Computed values

compound  space group  system  theory  remark  result
ordered KSrAs0.5P0.5  P-4m2  -  PET-OMat-S (machine-learned potential)  without LO-TO splitting  highest zone-center phonon 188 cm-1
La2AlCd  P4/mmm  -  HISS  -  theoretical band gap 0.00 eV
Ta3W2Ni  P4/mmm  -  DFT (PBEsol)  -  density of states within about 0.2 eV of the Fermi level 1.048 states/eV per atom; shear modulus (Hill average) 72.48 GPa; Young's modulus (Hill average) 197.9 GPa; elastic constant C11 349.3 GPa; elastic constant C12 224.6 GPa; elastic constant C13 172.8 GPa
La2SeF2Cl2  R-3m  -2.4% uniaxial strain along [1-100]  DFT (LDA)  -  volume 21.2 Å³/atom
ordered Sc0.25Ga0.5Al0.25N  Cmmm  +3% biaxial strain in the (010) plane  GW (G0W0 from r2SCAN)  -  theoretical smallest direct gap 1.452 eV
HfTiOS  R3m  -  DFT (r2SCAN)  -  volume 13.3 Å³/atom
ScAgSSe  R-3m  -  DFT (r2SCAN)  -  electron effective mass 0.94 m_e
B4CO4  I-4  -  DFT (r2SCAN)  -  hole mass (harmonic mean over directions) 1.694 m_e